AlGe (Pmma) | DFT (r2SCAN) | theoretical density 4.24 g/cm^3 | decomposition energy ΔE<sub>d</sub> (compound minus competing phases) 25 meV per atom | cohesive energy 3.71 eV atom⁻¹ | density of states at the Fermi level 0.21 per eV per atom